Calculated properties

- ZrTi3Co4Ni4Zn4 [I222, no. 23]: SevenNet-0 (machine-learned potential) (remark: doubtful: it relaxed to a cell whose proportions differ from the given one's by over 8%) bulk elastic modulus 164 GPa
- Ba3HfSn2O9 [P-3m1, no. 164], substitutional Na impurity at the Ba site (site 2 of 2), 1 in every 9 substituted: PBEsol (remark: doubtful) net magnetic moment of the simulation cell (spin only) 0.979 Bohr magnetons
- Nb10Si7 [P-31m], As substituting for Si (6-fold site), 1 in 14: PBEsol electronic density of states near the Fermi level (within about 0.4 eV) 0.506 states/eV per atom
- Ga2NP [P1], Se substituting for P (site 2 of 2), 1 in 8: r2SCAN lattice parameter along the a axis 3.552 Å, lattice parameter b 6.085 Å, lattice constant c 6.144 Å, mean dopant–neighbour distance over the 4 closest atoms 2.466 Å, ΔV_atom/V_atom 1.501 %
- PdTl2F6 [P-3m1, no. 164]: LDA electron band mass 2.21 m_0
- HfPt3Se8 [P-3m1, no. 164]: HSE06+D3(BJ) electronic density of states near the Fermi level (within about 0.4 eV) 0.072 states/eV per atom
- WOF3, 2D form: r2SCAN work function φ 5.53 eV
- BaIr2Sn2 [Cmme, no. 67], substitutional Ge impurity at the Sn site (4-fold site), 1 in every 12 substituted: vdW-DF-cx electronic density of states near the Fermi level (within about 0.4 eV) 0.598 states/eV per atom
- Pt3Cu2 (110) [P4/m, no. 83], 17.2 Å thick layer: HSE06 work function φ 4.90 eV
- Ni3Al8 [C2/m], Cu substituting for Ni (next to 12 Al), 1 in 9: OFR2 electronic density of states near the Fermi level (within about 0.4 eV) 0.462 states/eV per atom
- Sc4CuTe [P2_1/m, no. 11], substitutional P impurity at the Te site, 25% P substitution: r2SCAN lattice parameter along the a axis 5.678 Å, lattice parameter b 5.988 Å, lattice constant c 7.973 Å, mean dopant–neighbour distance over the 9 closest atoms 2.891 Å, ΔV_atom/V_atom -3.043 %
- BaPd2Ag4 [I4/mmm, no. 139], neutral missing Ba atom, 28-atom supercell, referenced to the pure elements: r2SCAN+SOC (remark: doubtful: it includes the strain energy of another functional's geometry) formation enthalpy 2.40 eV